Computed values

When the adsorbed product of the step O-H* + Hf(NEtMe)4 → O-Hf(NEtMe)3* + HNEtMe on hydroxylated wurtzite ZnO(10-10), with 3.0 terminal OH, 3.0 bridging OH and 3.0 H2O per nm² (coverage 0.75 per nm²) is calculated with r²SCAN on r²SCAN+rVV10 geometries (remark: the product may have lower forms), the adsorption-induced vacuum level shift ΔE_vac (relative to the surface without adsorbate) is 0.10 eV.
We ran r²SCAN on r²SCAN+rVV10 geometries on the adsorbed product of the step O-AlEt2* + O3 → O-AlEt(OOOEt)* (earlier: AlEt3 monomer binds at O-H and loses Et as C2H6) on silanol-terminated SiO2 (α-cristobalite, (101) face) with 4.9 single ≡Si–OH sites per nm² (coverage 0.61 per nm²) (remark: the product may have lower forms) and found that its adsorption-induced vacuum level shift ΔE_vac (relative to the surface without adsorbate) is 0.17 eV.
We ran r²SCAN on r²SCAN+rVV10 geometries on reacted ClF3 (split into ClF (on O) and 2 × F (on Hf)) on bare m-HfO2(001) surface (coverage 0.95 per nm²) (remark: the surface is metastable, as it has a lower form; other products may be lower) and found that its adsorption-induced vacuum level shift ΔE_vac (relative to the surface without adsorbate) is 0.48 eV.
We ran r²SCAN on r²SCAN+rVV10 geometries on reacted ZrCl4 (split into Cl3Zr (on O) and Cl (with no bond to the surface)) on Si(111) surface with each topmost Si atom capped by one OH (coverage 0.87 per nm²) (remark: an idealized termination; other products may be lower) and found that its adsorption-induced vacuum level shift ΔE_vac (relative to the surface without adsorbate) is 1.48 eV.